Computed values

crystal	case	method	remark	length of the new Ga-O bond in the product [Å]
hydroxylated monoclinic HfO<sub>2</sub>(001), with 7.6 bridging OH per nm²	reaction O-H* + O-GaMe2* → (O)2GaMe* + CH4 (later ligand exchange; following O-H* + GaMe3 → O-GaMe2* + CH4; the grafted Ga is bonded to two O of the surface), 1.06 nm² cell	r2SCAN+rVV10	may be largely strain	1.95
amorphous InGaZnO4 with 6.9 OH per nm²	reaction O-H* + GaEt3 → O-GaEt2* + C2H6 (first ligand exchange), 1.16 nm² cell	r2SCAN+rVV10	one patch of a glass that a learned potential made	1.94